| formula | case | theory | remark | result |
|---|---|---|---|---|
| amorphous InGaZnO_x (In/Ga/Zn molar ratio 10/1/1) | O atom (bonded to 3 In; to 3 In and 1 Zn without the defect; 3.00 Å from the defect) at an O vacancy (charge 0; the missing O was bonded to 3 In; nearest metals In at 1.3 Å, In at 1.9 Å, In at 2.5 Å, In at 3.6 Å and In at 3.6 Å) | r2SCAN meta-GGA | such values missed their lab check; a learned potential made the glass; includes a lasting rearrangement of the glass | oxygen-17 quadrupolar coupling C_Q 4.59 MHz; electric field gradient asymmetry parameter 0.17 |
| amorphous InGaZnO4 of low density (5.53 g/cm³) | O atom (bonded to 1 Ga and 2 Zn at 1.77 to 1.94 Å), defect-free, quenched sample 2 | r2SCAN with semicore states | such values missed their lab check; a learned potential made the glass; the sign means little, as η is near 1 | oxygen-17 quadrupolar coupling C_Q -3.76 MHz |
| a-Ga-Zn-O (cation ratio Ga:Zn = 1:2) | O atom (bonded to 3 Ga; 3.01 Å from the defect) at interstitial H (charge +1; as a hydroxyl; nearest metals Zn at 2.5 Å, Zn at 2.5 Å, Zn at 2.5 Å, Zn at 2.9 Å and Ga at 2.9 Å) | HSE06 on r2SCAN geometries | such values missed their lab check; a learned potential made the glass | oxygen-17 quadrupolar coupling C_Q 4.86 MHz |
| a-In-Zn-O (cation ratio In:Zn = 1:3) | O atom (bonded to 1 In and 3 Zn; 2.85 Å from the defect) at interstitial H (charge +1; as a hydroxyl; nearest metals Zn at 2.3 Å, In at 2.7 Å, Zn at 2.7 Å, Zn at 2.8 Å and In at 2.8 Å) | HSE06 on r2SCAN geometries | such values missed their lab check; a learned potential made the glass | oxygen-17 quadrupolar coupling C_Q -3.64 MHz |
| amorphous Ga-Zn oxide (Ga:Zn = 1:1) | O atom (bonded to 4 Zn; 3.08 Å from the defect) at interstitial H (charge +1; as a hydroxyl; nearest metals Ga at 2.2 Å, Zn at 2.4 Å, Zn at 2.5 Å, Zn at 2.6 Å and Ga at 2.7 Å) | r2SCAN meta-GGA | such values missed their lab check; a learned potential made the glass | oxygen-17 quadrupolar coupling C_Q 3.42 MHz; electric field gradient asymmetry parameter 0.25 |
| a-In-Ga-O (cation ratio In:Ga = 3:1) | O atom (bonded to 4 In; 3.85 Å from the defect) at an O vacancy (charge +2; the missing O was bonded to 2 In and 2 Ga; nearest metals In at 2.2 Å, Ga at 2.4 Å, In at 2.5 Å, Ga at 2.6 Å and Ga at 3.4 Å) | r2SCAN meta-GGA | such values missed their lab check; a learned potential made the glass; includes a lasting rearrangement of the glass | oxygen-17 quadrupolar coupling C_Q -1.49 MHz; electric field gradient asymmetry parameter 0.73 |
| amorphous InGaZnO_x (In/Ga/Zn molar ratio 3/1/2) | O atom (bonded to 1 In and 2 Ga at 1.84 to 2.18 Å), defect-free quenched configuration #3 | HSE06 on r2SCAN geometries | such values missed their lab check; a learned potential made the glass | oxygen-17 quadrupolar coupling C_Q 5.23 MHz |
| amorphous In-Ga-Zn oxide (In:Ga:Zn = 1:4:1) | O atom (bonded to 3 Ga at 1.81 to 1.94 Å), defect-free, quenched sample 1 | r2SCAN meta-GGA | such values missed their lab check; a learned potential made the glass | oxygen-17 quadrupolar coupling C_Q 4.82 MHz; electric field gradient asymmetry parameter 0.34 |
| amorphous InGaZnO_x (In/Ga/Zn molar ratio 2/3/1) | O atom (bonded to 2 In and 1 Ga; 2.52 Å from the defect) at interstitial H (charge +1; as a hydroxyl; nearest metals Ga at 2.4 Å, Zn at 2.8 Å, In at 2.8 Å, In at 3.4 Å and In at 3.5 Å) | HSE06 on r2SCAN geometries | such values missed their lab check; a learned potential made the glass | oxygen-17 quadrupolar coupling C_Q 3.85 MHz |
| a-In2O3 | O atom (bonded to 4 In; 3.03 Å from the defect) at an O vacancy (charge +2; the missing O was bonded to 3 In; nearest metals In at 2.4 Å, In at 2.6 Å, In at 2.8 Å, In at 3.8 Å and In at 3.9 Å) | HSE06 on r2SCAN geometries | such values missed their lab check; a learned potential made the glass | oxygen-17 quadrupolar coupling C_Q -4.17 MHz |
| a-In-Zn-O (cation ratio In:Zn = 1:2) | O atom (bonded to 1 In and 3 Zn at 1.99 to 2.20 Å) (the lower in coupling of 2 such), defect-free quenched configuration #1 | r2SCAN meta-GGA | such values missed their lab check; a learned potential made the glass | oxygen-17 quadrupolar coupling C_Q 2.40 MHz; electric field gradient asymmetry parameter 0.51 |
| amorphous InGaZnO_x (In/Ga/Zn molar ratio 2/2/1) | O atom (bonded to 4 In; 4.00 Å from the defect) at interstitial H (charge -1; as a hydroxyl; nearest metals Zn at 2.4 Å, In at 2.7 Å, In at 2.8 Å, Ga at 2.9 Å and In at 3.1 Å) | LAK on r2SCAN geometries | such values missed their lab check; a learned potential made the glass; metals trap two of the electrons, and in HSE06 such forms are almost never as stable as charge +1 | oxygen-17 quadrupolar coupling C_Q 2.08 MHz |
| a-In-Ga-O (cation ratio In:Ga = 1:5) | O atom (bonded to 1 In and 2 Ga; 3.21 Å from the defect) at an O vacancy (charge +2; the missing O was bonded to 1 In and 2 Ga; nearest metals Ga at 2.0 Å, In at 2.4 Å, Ga at 2.5 Å, Ga at 3.4 Å and Ga at 3.7 Å) | r2SCAN meta-GGA | such values missed their lab check; a learned potential made the glass; the structure isn't a minimum in HSE06; includes a lasting rearrangement of the glass | oxygen-17 quadrupolar coupling C_Q 3.30 MHz; electric field gradient asymmetry parameter 0.54 |
| amorphous InGaZnO_x (In/Ga/Zn molar ratio 1/1/2) | O atom (bonded to 3 In and 1 Zn; to 2 In and 1 Zn without the defect; 3.44 Å from the defect) at interstitial H (charge +1; as a hydroxyl; nearest metals Zn at 2.6 Å, In at 2.6 Å, In at 2.8 Å, Zn at 2.8 Å and Ga at 3.0 Å) | HSE06 on r2SCAN geometries | such values missed their lab check; a learned potential made the glass | oxygen-17 quadrupolar coupling C_Q 2.20 MHz |
| amorphous InGaZnO_x (In/Ga/Zn molar ratio 2/1/2) | O atom (bonded to 1 In and 3 Zn; 2.98 Å from the defect) at an O vacancy (charge 0; the missing O was bonded to 1 In, 1 Ga and 2 Zn; nearest metals Zn at 1.5 Å, Ga at 1.7 Å, In at 1.9 Å, Zn at 2.6 Å and Zn at 3.6 Å) | LAK on r2SCAN geometries | such values missed their lab check; a learned potential made the glass | oxygen-17 quadrupolar coupling C_Q 1.27 MHz |
| amorphous InGaZnO_x (In/Ga/Zn molar ratio 5/1/6) | O atom (bonded to 3 In and 1 Zn; to 2 In and 2 Zn without the defect; 3.80 Å from the defect) at interstitial H (charge -1; as a hydroxyl; nearest metals Zn at 2.4 Å, In at 2.6 Å, In at 2.8 Å, In at 2.9 Å and In at 3.1 Å) | LAK on r2SCAN geometries | such values missed their lab check; a learned potential made the glass; metals trap two of the electrons, and in HSE06 such forms are almost never as stable as charge +1; includes a lasting rearrangement of the glass | oxygen-17 quadrupolar coupling C_Q 3.21 MHz |
| a-In-Ga-O (cation ratio In:Ga = 1:1) | O atom (bonded to 1 In and 2 Ga; to 2 In and 2 Ga without the defect; 2.96 Å from the defect) at an O vacancy holding one H (charge +1; as H on metal; the missing O was bonded to 1 In and 2 Ga; nearest metals Ga at 1.8 Å, Ga at 2.2 Å, In at 2.5 Å, Ga at 2.8 Å and In at 3.6 Å) | HSE06 on r2SCAN geometries | such values missed their lab check; a learned potential made the glass | oxygen-17 quadrupolar coupling C_Q 5.37 MHz |
| amorphous InGaZnO_x (In/Ga/Zn molar ratio 4/1/1) | O atom (bonded to 3 In and 1 Zn; 2.92 Å from the defect) at interstitial H (charge -1; as a hydroxyl; nearest metals Zn at 2.3 Å, In at 2.5 Å, In at 2.6 Å, In at 2.6 Å and In at 2.8 Å) | LAK on r2SCAN geometries | such values missed their lab check; a learned potential made the glass; it may ionize in a larger cell; metals trap two of the electrons, and in HSE06 such forms are almost never as stable as charge +1 | oxygen-17 quadrupolar coupling C_Q 1.46 MHz |
| amorphous InGaZnO_x (In/Ga/Zn molar ratio 1/3/6) | O atom (bonded to 2 Ga and 1 Zn; 3.32 Å from the defect) at an O vacancy (charge 0; the missing O was bonded to 1 In and 2 Zn; nearest metals Zn at 1.6 Å, Zn at 1.7 Å, In at 1.9 Å, Zn at 3.0 Å and Zn at 3.0 Å) | LAK on r2SCAN geometries | such values missed their lab check; a learned potential made the glass | oxygen-17 quadrupolar coupling C_Q 4.84 MHz |
| amorphous InGaZnO_x (In/Ga/Zn molar ratio 5/1/3) | O atom (bonded to 2 In, 1 Ga and 1 Zn; 3.78 Å from the defect) at an O vacancy (charge 0; the missing O was bonded to 3 In and 1 Zn; nearest metals Zn at 1.6 Å, In at 2.0 Å, In at 2.2 Å, In at 2.4 Å and In at 3.6 Å) | HSE06 on r2SCAN geometries | such values missed their lab check; a learned potential made the glass; it may ionize in a larger cell; the sign means little, as η is near 1 | oxygen-17 quadrupolar coupling C_Q -1.67 MHz |
| amorphous InGaZnO_x (In/Ga/Zn molar ratio 2/1/1) | O atom (bonded to 2 In and 2 Zn at 1.98 to 2.23 Å), defect-free quenched configuration #2 | HSE06 on r2SCAN geometries | such values missed their lab check; a learned potential made the glass | oxygen-17 quadrupolar coupling C_Q -1.99 MHz |
| amorphous InGaZnO_x (In/Ga/Zn molar ratio 2/1/3) | O atom (bonded to 2 In and 1 Ga; 3.71 Å from the defect) at interstitial H (charge -1; as a hydroxyl; nearest metals Zn at 2.5 Å, Zn at 2.6 Å, In at 2.7 Å, In at 2.9 Å and Zn at 2.9 Å) | HSE06 on r2SCAN geometries | such values missed their lab check; a learned potential made the glass; it may ionize in a larger cell; metals trap two of the electrons, and in HSE06 such forms are almost never as stable as charge +1 | oxygen-17 quadrupolar coupling C_Q 4.40 MHz |
| amorphous In-Zn oxide (In:Zn = 5:1) | O atom (neighbours Zn at 2.00 Å (which has 4 O), In at 2.06 Å (4 O), In at 2.18 Å (6 O), In at 2.33 Å (6 O); 3.22 Å from the defect) at an O vacancy (charge 0; the missing O was bonded to 3 In and 1 Zn; nearest metals In at 1.8 Å, Zn at 2.4 Å, In at 2.6 Å, In at 2.7 Å and In at 3.0 Å) | HSE06 on r2SCAN geometries | such values missed their lab check; a learned potential made the glass; it may ionize in a larger cell | oxygen-17 quadrupolar coupling C_Q -3.22 MHz; electric field gradient asymmetry parameter 0.70 |
| amorphous Ga-Zn oxide (Ga:Zn = 5:1) | O atom (bonded to 2 Ga and 1 Zn; 2.65 Å from the defect) at an O vacancy holding two H (charge 0; as two H on metals; the missing O was bonded to 3 Ga; nearest metals Ga at 1.6 Å, Ga at 2.0 Å, Ga at 2.1 Å, Ga at 3.5 Å and Ga at 3.5 Å) | r2SCAN meta-GGA | such values missed their lab check; a learned potential made the glass | oxygen-17 quadrupolar coupling C_Q 5.40 MHz; electric field gradient asymmetry parameter 0.34 |
| a-Ga-Zn-O (cation ratio Ga:Zn = 2:1) | O atom (bonded to 1 Ga and 2 Zn; 3.99 Å from the defect) at interstitial H (charge -1; as a hydroxyl; nearest metals Ga at 2.5 Å, Ga at 2.5 Å, Zn at 2.9 Å, Ga at 3.0 Å and Ga at 3.2 Å) | r2SCAN meta-GGA | such values missed their lab check; a learned potential made the glass; metals trap two of the electrons, and in HSE06 such forms are almost never as stable as charge +1; includes a lasting rearrangement of the glass | oxygen-17 quadrupolar coupling C_Q 5.07 MHz; electric field gradient asymmetry parameter 0.38 |
| a-Ga2O3 | O atom (bonded to 3 Ga; 2.40 Å from the defect) (the higher in coupling of 2 such) at an O vacancy holding two H (charge 0; as two H on metals; the missing O was bonded to 4 Ga; nearest metals Ga at 1.8 Å, Ga at 2.1 Å, Ga at 2.2 Å, Ga at 2.3 Å and Ga at 3.2 Å) | LAK on r2SCAN geometries | such values missed their lab check; a learned potential made the glass | oxygen-17 quadrupolar coupling C_Q 5.38 MHz |
| a-In-Zn-O (cation ratio In:Zn = 1:1) | O atom (of a hydroxyl; neighbours In at 2.27 Å (which has 6 O), In at 2.31 Å (5 O), In at 2.41 Å (5 O); H at 0.979 Å; 0.98 Å from the defect) at interstitial H (charge -1; as a hydroxyl; nearest metals In at 2.6 Å, In at 2.7 Å, In at 2.7 Å, Zn at 2.9 Å and Zn at 3.1 Å) | r2SCAN meta-GGA | such values missed their lab check; a learned potential made the glass; metals trap two of the electrons, and in HSE06 such forms are almost never as stable as charge +1; includes a lasting rearrangement of the glass | oxygen-17 quadrupolar coupling C_Q -5.46 MHz; electric field gradient asymmetry parameter 0.48 |
| amorphous InGaZnO_x (In/Ga/Zn molar ratio 4/2/3) | O atom (bonded to 2 In, 1 Ga and 1 Zn; 3.30 Å from the defect) at an O vacancy holding two H (charge +2; as one H on metal and a hydroxyl; the missing O was bonded to 4 In; nearest metals In at 2.1 Å, In at 2.3 Å, In at 2.6 Å, In at 2.6 Å and In at 3.3 Å) | r2SCAN meta-GGA | such values missed their lab check; a learned potential made the glass | oxygen-17 quadrupolar coupling C_Q -3.45 MHz; electric field gradient asymmetry parameter 0.09 |